Ruddlesden–Popper Ba3Sn2O7 by HSE06 with spin-orbit coupling where it matters, over all directions => mean electron mass 0.38 m_e
zincblende AlSb by r2SCAN+rVV10 => mean electron mass 0.35 m_e; vs expt.: electron mass 0.3 m_e (mean value)
Ca2InPN4 [Pmn21] by DFT (r2SCAN) => mean electron mass 0.30 m_e